Computed values

LuY₂K₃Te₆ (space group C2/m, No. 12) by GGA-PBEsol => static dielectric constant 13.3
Na₃KSiCN₄ (space group Cm, No. 8) by r²SCAN => static dielectric constant 13.6